DFT results

PdZn$_7$ [Fm-3m] / PET-OMAD-S (machine-learned potential) / bulk modulus B: 104 GPa
CsS$_2$V [C2/c] / SevenNet-l3i5 (machine-learned potential) / bulk modulus B: 13 GPa
Ge$_2$PbSn [P-4m2] / DFT-PBEsol / bulk modulus B: 46 GPa
HfN$_3$TiZr [Imm2] / DFT-PBEsol / bulk modulus B: 275 GPa
Cu$_4$GeS$_3$Se$_5$SiZn$_2$ [P1] / PET-OMat-S (machine-learned potential) / bulk modulus B: 65 GPa
Hf$_2$N$_4$TaZr [Pmm2] / PET-MAD-S 1.6 (machine-learned potential) / bulk modulus B: 231 GPa
AuGaLiSc [F-43m] / PET-MAD-S 1.6 (machine-learned potential) / bulk modulus B: 93 GPa
Al$_4$Pd$_5$Zn [P4/mmm] / DFT-PBEsol / bulk modulus B: 169 GPa